S4TaZr (#10) was studied in r2SCAN+rVV10 (remark: doubtful: it includes the strain energy of another functional's geometry), where its E_form equals -1.52 eV atom⁻¹.
The (11-20) surface of WC-type NNb (7.4 Å thick film) was studied in DFT (PBE), where its density of electronic states g(E) within roughly 0.2 eV on either side of the Fermi level equals 0.578 states/eV per atom.
Within DFT (LDA), a two-dimensional (2D) nanosheet of PtSSe3Sn (#12) (1 monolayer) is found to have a computed electronic band gap of 0.68 eV.
Within PBE0@PBE, the (100) surface of HInO2 (#31) (6.5 Å thick film) is found to have a conduction band minimum below the vacuum level of 4.07 eV.